Calculated properties

L12 Ni3Ge (space group Pm-3m) by DFT-r2SCAN => net spin moment 0.00 Bohr magnetons per atom